Formula, Space group, System, Method, Result
La8P4Se3, C2/m, -, r²SCAN+rVV10, formation enthalpy -1.91 eV/atom
MnAl2O4 spinel, Fd-3m, "neutral O vacancy, O-rich", r²SCAN+U, formation energy E_f 6.59 eV